Calculated properties

With PBEsol on r2SCAN geometries, we obtain for In on Ti's site in TiC (Fm-3m) (rich limits set by the pure elements or spontaneous vacancies, ignoring other compounds) (remark: not checked against measurements) an In impurity formation energy in the Ti-rich limit, referenced to bulk In of 5.91 eV and an In impurity formation energy in the C-rich limit, referenced to bulk In of 5.24 eV.